When a (101)-oriented scheelite-type VScO4 surface (8.8 Å film) is calculated with r²SCAN, the surface energy is 0.94 J/m2.
We ran r²SCAN on a (11-20)-oriented rhombohedral NiCaO3 surface (space group R-3c) (5.3 Å film) and found that its surface energy is 0.99 J/m2.